Within DFT (PBEsol), B diffusion along the Σ7 (321)[-111] symmetric tilt grain boundary in fcc Ir (remark: the same calculation in r2SCAN missed its lab check) is found to have a segregation energy from its most stable site in bulk Ir (negative if bound) of -1.86 eV.